Calculated properties

Ge(100)-(2×1), with one H on each dimer atom, reaction Ge-H* + Hf(NMe2)4 → Ge-NMe2* + HfH(NMe2)3 (Hf(NMe2)4 = tetrakis(dimethylamido)hafnium), 1.28 nm² cell by r2SCAN+rVV10 -> length of the new Ge-N bond in the product 1.86 Å